With r²SCAN+rVV10 with HSE06 band edges, we obtain for NaI(100) (Fm-3m) deposited on Cu$_2$CdSnTe$_4$(001) (I-42m) an E$_v$(film) - E$_v$(substrate) of -1.86 eV and an E$_c$(film) - E$_c$(substrate) of 2.10 eV. With r²SCAN+rVV10, we obtain for P4/nmm LaOCl(001) on P21/c Ca3WO6(001) a W$_{sep}$ of 0.669 J m⁻², a minimum interfacial distance of 2.67 Å and an interface dipole barrier of 1.30 eV.